zircon-type AsLuO4, point defect P_{As}, 1 in 8 by PBE0 -> calculated maximum bandgap in the neighbourhood of the Fermi energy 6.654 eV, calculated occupied-unoccupied gap 6.654 eV
CHf2N (C2/m, No. 12), (010) facet, 8.1 Å film by rev-vdW-DF2 (remark: doubtful) -> density of states within about 0.2 eV of the Fermi energy 0.351 states/eV per atom